Calculated properties

PBEsol ΔSCF on r²SCAN+rVV10 geometries predicts that a Cl atom (in Cl2Si; bonded to Si) of reacted SiHCl3 (split into Cl2Si (on O and Ru), H (on Ru) and Cl (on Ru)) on (0001) face of ruthenium with 25% of its hcp hollows filled by oxygen in a 2×2 superstructure (adsorbate coverage of 0.99 per nm²) (remark: not checked against measurements; other products may be lower) has a core-level Cl 2p3/2 binding-energy shift (relative to Cl bonded to Si in gaseous SiHCl3, after adding the adsorbate-free surface's work function) of -2.50 eV.
HSE06 (relaxed in HSE06) + transition-state theory with r²SCAN prefactors gives V_O–H complex with a single H in a-InGaZnO4 (quenched at 3 K/ps) (site average) (remark: a learned potential made the glass; not checked against measurements; in r2SCAN it would probably ionise first at some sites) a log10 of the lowest-barrier hop's rate per second (charge +1, H moves among the metals, at 100 °C) of -9.7, a log10 of the lowest-barrier hop's rate per second (charge +1, H moves among the metals, at 250 °C) of -3.1 and a log10 of the lowest-barrier hop's rate per second (charge +1, H moves among the metals, at 400 °C) of 0.7.
r²SCAN + T-matrix and Boltzmann transport gives interstitial Ni in BN (space group F-43m) (neutral, 1e20 defects/cm³) (remark: this method missed its lab check; rough, as a distortion around the defect is nearly unstable) a lattice thermal conductivity at 300 K (with only the defect's force-constant change, as if it had no mass) of 232 W/(m K).
HISS predicts that an O vacancy near the interface of amorphous SiO2 on amorphous InGaZnO4 (model 2) (3.2 Å into the amorphous InGaZnO4 from interface 1, total charge +2, reaction: H in the O vacancy + H on a nearby anion → the vacancy + H2) (remark: one path at one site in one model; may include a change elsewhere in the stack; not checked against measurements) has a forward barrier of 1.52 eV.
ωB97M-V//PBE0-D3(BJ) predicts that the gas-phase reaction PH2(tBu) + HF → PH2F + isobutane (remark: not checked against measurements; the barrier from the reactants' complex may be much higher) has an activation enthalpy at 298 K (one step, from separated reactants) of 257.4 kJ/mol, a Gibbs energy of activation at 298 K and 1 bar (one step, from separated reactants) of 298 kJ/mol, a Gibbs energy of activation at 500 K and 1 bar (one step, from separated reactants) of 327 kJ/mol and a Gibbs energy of activation at 700 K and 1 bar (one step, from separated reactants) of 356 kJ/mol.
DFT-r2SCAN gives a Zn atom (bonded to 4 O; 2.61 Å from the defect) at an O vacancy holding two H (charge 0; as two H on metals; the missing O was bonded to 2 In and 2 Ga; nearest metals Ga at 1.7 Å, Ga at 2.2 Å, In at 2.4 Å, In at 2.4 Å and Zn at 3.6 Å) in amorphous multicomponent oxide with In, Ga and Zn cations in a mole ratio of 4:2:3 (remark: such values missed their lab check; a learned potential made the glass) a quadrupole coupling C_Q of ⁶⁷Zn of -21.4 MHz and a field-gradient asymmetry η of 0.74.
harmonic transition-state theory on RPBE//rev-vdW-DF2 gives the reaction Ta(CH3)* + H* → Ta* + CH4* on Si-terminated TaSi2(10-12) (remark: the saddle is only one stage's, and another may be higher; DFT didn't follow the whole path) a log10 of the forward rate constant in s⁻¹ (200 °C, per site at unit coverages) of 2.6, a log10 of the forward rate constant in s⁻¹ (300 °C, per site at unit coverages) of 4.4, a log10 of the forward rate constant in s⁻¹ (400 °C, per site at unit coverages) of 5.7 and a log10 of the backward rate constant in s⁻¹ (300 °C, per site at unit coverages) of 7.9.
PBE0-D3(BJ) gives gaseous InCl2(NSi2H6) (NSi2H6: disilylamido) a dipole moment of 1.41 D, a HOMO energy of -7.99 eV, a calculated HOMO-LUMO gap of 5.52 eV, a zero-point energy of 153.1 kJ/mol, a standard entropy at 298 K of 452 J/(mol K) and a harmonic wavenumber of the strongest infrared band of 935 cm-1.
RPBE predicts that the Ag–vacancy pair moving on the Cu sublattice in fcc copper (path: the lowest for long-range travel) (remark: the same calculation in PBEsol missed its lab check) has a migration volume (positive if pressure raises the barrier) of 1.9 Å³, a slope of the migration barrier with tensile biaxial strain in the (111) plane (minimum over orientations) of -24 meV/%, a slope of the migration barrier with tensile biaxial strain in the (111) plane (maximum over orientations) of -14 meV/%, a slope of the migration barrier with tensile strain under uniaxial stress along [100] (minimum over orientations) of -55 meV/% and a slope of the migration barrier with tensile strain under uniaxial stress along [100] (maximum over orientations) of 29 meV/%.
DFT-r2SCAN gives the 11 O atoms (those within 4 Å of the defect) at an O vacancy (charge 0; the missing O was bonded to 1 In and 3 Zn; nearest metals Zn at 1.7 Å, In at 1.9 Å, Zn at 1.9 Å, Zn at 2.2 Å and Zn at 3.0 Å) in amorphous indium zinc oxide with an atomic In:Zn ratio of 1:3 (remark: not checked against measurements; a learned potential made the glass; it may ionize in a larger cell) a mean initial-state O 1s binding-energy shift (relative to the same atoms without the defect) of -0.06 eV.
r²SCAN ΔSCF on r²SCAN+rVV10 geometries gives a Si atom (in C2H7NSi; bonded to H and N, and to O of the surface) of the adsorbed product of the step O-SiH(NMe2)2* + H → O-SiH(NMe2)* + HNMe2 (earlier: SiH(NMe2)3 binds at O-H and loses NMe2 as HNMe2) on low-cristobalite SiO2 (101) facet terminated by single silanols at 4.9/nm² (adsorbate coverage of 0.61 per nm²) (remark: its lab check passed, but had no case like this; the product may have lower forms) a core-level Si 2p3/2 binding energy (from the vacuum level of the adsorbate-free surface, calibrated to one measured line) of 107.71 eV, a core-level Si 2p3/2 binding-energy shift (relative to the substrate's own line) of -0.94 eV, an initial-state part of the Si 2p3/2 shift (relative to the substrate's own line) of -0.72 eV and a final-state (screening) part of the Si 2p3/2 shift (relative to the substrate's own line) of -0.22 eV.
r²SCAN+rVV10 gives the etch step *Ga + *OH + HF(g) → *Ga-F + H2O(g) (HF turning OH into H2O) on GaAs(110), with one OH on each top Ga and one H on each top As (1.35 nm² cell) (remark: the surface is metastable, as it has a lower form) a Ga-F distance at the transition state (a bond that the reaction forms) of 2.52 Å, a O-H distance at the transition state (a bond that the reaction forms) of 1.07 Å, a F-H distance at the transition state (a bond that the reaction breaks) of 1.33 Å, a O-Ga distance at the transition state (a bond that the reaction breaks) of 1.93 Å and a lower bound on the transition state's imaginary frequency of 165 cm-1.
r²SCAN-D4//ωB97X-D3(BJ) predicts that the formation of the loosely bound complex CH2FCF2⁻ and a free H atom by DEA to CH2FCHF2 in the gas phase (parent molecule: 1,1,2-trifluoroethane) (remark: not checked against measurements) has a thermochemical threshold energy at 0 K of 2.02 eV.
PBE0-D3(BJ) predicts that gaseous ScCp2Et has a shortest Sc-C distance (centre to ligand) of 2.206 Å, a longest Sc-C distance (centre to ligand) of 2.491 Å, an intrinsic atomic orbital charge on the central Sc of 1.24 e and a Bader charge on the central Sc of 1.78 e.
RPBE//rev-vdW-DF2 gives the reaction MoCp2* + O* → Mo(Cp)* + cyclo[CH(O)CHCHCHCH]* on Mo(111) (remark: this method puts whole depositions too far uphill) a reaction energy (each species adsorbed separately) of 0.14 eV.
transition-state theory on HSE06-D3(BJ)//r²SCAN+rVV10 gives the reaction Mo(NtBu)2(NMe2)* + H2 → MoH(NtBu)(NHtBu)(NMe2)* on O-bound bis(tert-butylimido)(dimethylamido)molybdenum fragment from the reaction of Mo(NtBu)2(NMe2)2 with surface O-H (byproduct HNMe2) on amorphous Al2O3 having 7.2 OH per nm² (2.22 nm² periodic slab, gas held at 10 Pa) (remark: not checked against measurements; one patch of a glass that a learned potential made; the precursor's own reaction is doubtful; the product can fall back, so it assumes a further step that takes 1 s; the slab has a lower form; with estimated vibrations) a log10 of the net rate per site in s⁻¹, ignoring competing reactions (150 °C) of -17.7, a log10 of the net rate per site in s⁻¹, ignoring competing reactions (250 °C) of -13.9, a log10 of the net rate per site in s⁻¹, ignoring competing reactions (350 °C) of -12.6 and a log10 of the net rate per site in s⁻¹, ignoring competing reactions (450 °C) of -12.5.
HSE06 on r²SCAN+rVV10 geometries gives HfO2 (polar orthorhombic Pca2₁) doped with Ba on 3.12% of the cation sublattice and charge-balanced by vacancies on 1.56% of O sites (epitaxially strained to the (001) plane of the polar phase at -1% biaxial strain, in its own lowest-energy orientation, single Hf31BaO63 SQS) (remark: not checked against measurements) a highest filled level relative to the polar Pca21 film's (aligned at the anions) of 0.00 eV and a lowest empty level relative to the polar Pca21 film's (aligned at the anions) of 0.00 eV.
RPBE-D3//r²SCAN+rVV10 gives hexafluorobutadiene adsorbed on bare β-Ga2O3(010) (0.73 intact molecules per nm²) (remark: not checked against measurements; the surface is metastable, as it has a lower form; at best metastable, as a reacted form is lower in r2SCAN+rVV10; a bond of the surface opens) an adsorption energy (negative if bound) of -1.66 eV.
PBEsol ΔSCF on r²SCAN+rVV10 geometries predicts that an O atom (in C12H27HfO3; bonded to C and Hf, and to Hf of the surface; one of 2 alike) of the adsorbed product of the step O-H* + Hf(OtBu)4 → O-Hf(OtBu)3* + tBuOH on hydroxylated m-HfO2(-111) with terminal and bridging OH coverages of 2.3 and 2.3 nm⁻² (adsorbate coverage of 0.76 per nm²) (remark: its lab check passed, but had no case like this; the product may have lower forms) has a core-level O 1s binding energy (from the vacuum level of the adsorbate-free surface, calibrated to one measured line) of 536.59 eV and a core-level O 1s binding-energy shift (relative to the substrate's own line) of 1.25 eV.
PBE0-D3(BJ) gives the gas-phase reaction PH2Me → PH + CH4 (remark: not checked against measurements; the products need a change of spin) an activation enthalpy at 298 K (one step) of 262.6 kJ/mol and an activation entropy at 298 K and 1 bar (one step) of 16 J/(mol K).
RPBE ΔSCF on r²SCAN+rVV10 geometries predicts that a Cl atom (bonded to Si, and to Ru of the surface; one of 2 alike) of intact adsorbed SiHCl3 on bare, unpassivated (110) RuAl (adsorbate coverage of 1.00 per nm²) (remark: its lab check passed, but had no case like this; at best metastable, as a reacted form is lower) has a core-level Cl 2p3/2 binding energy (from the Fermi level, calibrated to one measured line) of 200.59 eV.
r²SCAN-D4//ωB97X-D3(BJ) predicts that gaseous OsF2 (name: osmium difluoride) (remark: not checked against measurements) has a vertical ionization energy of 9.90 eV, an adiabatic ionization energy of 9.76 eV, a vertical electron affinity of 2.35 eV, an adiabatic electron affinity of 2.37 eV and an anion vertical detachment energy of 2.46 eV.
LDA on r²SCAN+rVV10 geometries predicts that a free-standing (111) film of 5 cation layers cut from polar orthorhombic (Pca21) Hf0.5Zr0.5O2 (polar axis c, Hf and Zr in alternate planes, with 4 × (O replaced by 2 F) on each face per 45 Å² cell) (remark: not checked against measurements; includes the effect of the field from its faces' net charge) has an excess energy per surface area (mean of both faces, relative to the crystal and free HF and H2O at 0 K) of -0.944 J/m², an energy relative to the bulk monoclinic (P21/c) phase and free HF and H2O at 0 K of -224.1 meV per cation and an energy change from the bare film (per O replaced by 2 F, taking up HF and giving off H2O, negative if favorable) of -1.795 eV.
B2GP-PLYP-D3(BJ)//ωB97X-D3(BJ) gives dissociative ionization of gas-phase GeCl3(OAc) by electron impact to give GeCl2(OAc)⁺ + Cl + 2e⁻ (remark: not checked against measurements) a thermochemical threshold energy at 0 K of 10.93 eV.
DFT-HSE06 predicts that the tetragonal (P42/nmc) phase of ZrO2 doped with Nd on 6.25% of cation sites, with 1.56% of the O sites vacant for charge compensation (relaxed lattice parameters and positions (zero stress), one Zr30Nd2O63 SQS, no configurational averaging) (remark: the same calculation in r2SCAN+rVV10 missed its lab check; the cell is held, and may deform if free) has a mean static permittivity (at fixed strain) of 45.2, a lowest principal static permittivity (at fixed strain) of 22.2, a middle principal static permittivity (at fixed strain) of 50.4 and a highest principal static permittivity (at fixed strain) of 62.9.
scalar-relativistic MP2 predicts that an isolated neutral Si–Sb atom pair (lowest state found, E(AB) − E(A) − E(B)) (remark: not checked against measurements) has an interaction energy (0.7 Å apart) of 484.2 eV, an interaction energy (0.8 Å apart) of 293.8 eV, an interaction energy (0.9 Å apart) of 181.6 eV, an interaction energy (1 Å apart) of 116.0 eV, an interaction energy (1.1 Å apart) of 76.20 eV and an interaction energy (1.2 Å apart) of 50.91 eV.
DFT-HSE06 predicts that interstitial F in zinc-blende indium antimonide (remark: a lower state may be missing; a charge may not be stable; a further charge may be stable; this method missed its lab check) has a highest stable charge of 1 e and a lowest stable charge of -1 e.
r²SCAN+rVV10//rev-vdW-DF2 predicts that SiCl2F adsorbed on Si-terminated tetragonal WSi2(112) (remark: the same calculation in rev-vdW-DF2 missed its lab check; some starts fell apart, so it may be short-lived) has a formation energy (against HF(g), SiH4(g), HCl(g) and H2(g)) of -4.13 eV.
RPBE//rev-vdW-DF2 gives H2* + Br* → HBr* + H* on Mo3Si (110), Si-terminated surface (remark: the top lies below the separated reactants or products) an activation barrier from the separately adsorbed reactants of 1.12 eV.
DFT-r2SCAN gives Cl on O's site in amorphous In-Ga oxide (In:Ga = 3:1) (at an O site originally bonded to Ga at 1.84 Å, Ga at 1.98 Å, In at 2.24 Å, In at 2.43 Å) (remark: a learned potential made the glass; not checked against measurements; one site in one model; includes a lasting rearrangement of the glass) a transition level below conduction band (+1/-1) of -0.62 eV.
ωB97M-V//ωB97X-D3(BJ) predicts that gas-phase decomposition of the MoF4(OH)⁻ anion to OH⁻ and neutral MoF4 (remark: not checked against measurements) has a dissociation energy at 0 K of 4.57 eV.
DFT-r2SCAN predicts that titanium nitride (space group Fm-3m, cubic) (stretched along [111] with all other stress components relaxed to a constant 4 GPa hydrostatic pressure, stress and strain in excess of their hydrostatic values) has a true tensile stress (at 15% tensile strain) of 62.7 GPa.